Calculated properties

With HLE16, we obtain for the As$_{2}$K$_{3}$Na$_{2}$Rb(11-20) surface (space group #156) (film 8.0 angstroms in thickness) a computed minimum direct energy gap of 0.401 eV.